| Crystal | Space group | System | lab value | Method | Result |
|---|---|---|---|---|---|
| Cs2KMoF6 | Fm-3m | neutral F vacancy, 30-atom supercell, referenced to the pure elements | - | DFT-r2SCAN | formation energy 5.8 eV |
| Ti4InSnC2 | P-6m2 | - | - | HSE12s | calculated band gap 0.0 eV |
| beta-chromium arsenate | - | substitutional Pb on the Cr site, site fraction 1/8 | - | r²SCAN+rVV10 | net spin moment of the cell 20 μB; largest spin moment on one atom 2.568 μB |
| Pd7InSb2 (100) surface | I4/mmm | 8.0 Å thick | - | PET-MAD-S 1.6 (machine-learned potential) | surface energy 1.2 J/m² |
| RhZn7 | Fm-3m | - | - | optB86b-vdW | density of states within about 0.4 eV of the Fermi level 0.342 states/eV per atom |
| In2Al3P4Sb | R3m | (11-20) surface, 4.1 Å film | - | DFT-r2SCAN | ionization potential 5.8 eV |
| rock-salt lead telluride | - | substitutional Nb on the Pb site, site fraction 1/16 | - | r²SCAN+rVV10 | net spin moment of the cell 3 μB; largest spin moment on one atom 2.350 μB |
| rutile tin dioxide | P42/mnm | substitutional Ge on the O site, Ge doping level: 6.25% | undoped SnO2 (P42/mnm): band gap = 3.47 eV (298 K) | DFT-HSE06 | calculated widest gap near the Fermi level 1.194 eV; calculated gap between filled and empty levels 0.788 eV |